DFT results

Within r²SCAN, the (0001) facet of MoNiP8 [P-31c, no. 163] (outermost layer Ni, subsurface P and, on the other side, outermost layer P, subsurface 3 P) is found to have a mean E_surf of 1.05 J/m² and a mean direction-averaged surface stress (tensile positive) of 2.1 N/m.

The (0001) facet of MAX-phase CGaV2 (outermost layer Ga, subsurface V and, on the other side, outermost layer V, subsurface C) was studied in r²SCAN, where its mean E_surf equals 2.47 J/m² and its mean direction-averaged surface stress (tensile positive) equals 1.5 N/m.

Within r²SCAN+rVV10, the (113) facet of Cu2HgSe2SiTe2 [Fmm2, no. 42] (outermost layer Cu, subsurface Se and, on the other side, outermost layer Te, subsurface Si) is found to have a mean E_surf of 0.48 J/m² and a mean direction-averaged surface stress (tensile positive) of 0.3 N/m.

The (100) facet of CGa2Mn6 [P4/mmm, no. 123] (outermost layer Mn2Ga2, subsurface Mn4C and, on the other side, outermost layer Mn4C, subsurface Mn2Ga2) was studied in r²SCAN, where its mean E_surf equals 1.49 J/m² and its mean direction-averaged surface stress (tensile positive) equals 1.6 N/m.